Computed values

formula	symmetry	case	functional	remark	result
Ta5Nb2	R-3m, rhombohedral	-	PBEsol+DMFT	-	calculated VBM–CBM gap 0.00 eV
TiRuPt	P6_3/mmc, hexagonal	-	OFR2	doubtful: it includes the strain energy of another functional's geometry	E_form -0.65 eV/atom
CH4	C2/c, monoclinic	6 GPa	rVV10	without LO-TO splitting	top zone-centre optical mode 3149 cm-1
Cs2NaAlF6	Fm-3m	-	GAM	-	lowest zone-centre optic mode frequency (negative when imaginary) 83.50 cm-1; average ε∞ 2.184; zero-frequency electronic refractive index (directional average) 1.478; Δn (ne − no) 0.000